DFT results

Crystal & Symmetry & System & Functional & Result \\
\hline
Sc$_{2}$InIrO$_{8}$ & Cmmm, orthorhombic & - & r²SCAN & colour CIELAB (L*) 67; colour CIELAB (a*) -2; colour CIELAB (b*) 17; colour CIELAB (C*) 17 \\
Pd$_{9}$In$_{2}$Sn & P4/mmm, tetragonal & - & r²SCAN & electrons per atom (filled shells, Sn 5s) 1.4; band centre from the Fermi level (filled shells, Sn 5s) -7.60 eV; electrons per atom (filled shells, Sn 5p) 2.3; band centre from the Fermi level (filled shells, Sn 5p) -4.20 eV \\
Ag$_{7}$Al$_{3}$ & Pmm2, orthorhombic & - & r²SCAN & resistivity times mean free path along worst axis 19.0 ×10⁻¹⁶ Ω m² \\
Tl3ThNp2Te6 & C2/m & - & r2SCAN+rVV10 & sizes of spin moments (with spin-orbit coupling, Th) 0.17 μB; sizes of spin moments (with spin-orbit coupling, Np) 3.80 μB \\
Zr$_{2}$TiIr$_{3}$ & Imma, orthorhombic & - & r²SCAN & volume 17 Å³ per atom \\
YHf2Sn & Cmcm & - & r²SCAN & field gradient Vzz (Y) -3.38 ×10²¹ V/m²; field gradient's asymmetry (Y) 0.02; field gradient Vzz (Sn) 0.83 ×10²¹ V/m²; field gradient's asymmetry (Sn) 0.75 \\
AgSn$_{2}$GeSe$_{4}$ & P2/m, monoclinic & - & r²SCAN & permittivity at 633 nm (ε1) 8.3; permittivity at 633 nm (ε2) 27 \\
RbHg2ZnF8 & P-1 & - & r²SCAN & nearest neighbours (Zn–F) 1.91 Å; nearest neighbours (Hg–F) 2.06 Å; nearest neighbours (Rb–F) 2.69 Å \\
Ag$_{6}$TaVS$_{8}$ & P$\bar{4}$m2, tetragonal & - & r2SCAN+rVV10 & band centre from the valence band top (filled shells, S 3p) -3.32 eV \\
Ca2GaSnN & P21/m & 119Sn Mössbauer spectrum & r²SCAN & isomer shift against CaSnO3 or SnO2 (Sn) 1.91 mm/s; quadrupole splitting (Sn) -0.38 mm/s; field gradient Vzz (Sn) 4.06 ×10²¹ V/m²; field gradient's asymmetry (Sn) 0.85 \\
Mg4Au3 & R-3m & - & r²SCAN & mean Bader charge (Mg) 1.58 e; mean Bader charge (Au) -2.10 e \\
LaTh3S4 & Cmmm & - & r²SCAN & nearest neighbours (Th–S) 2.86 Å; nearest neighbours (La–S) 2.90 Å \\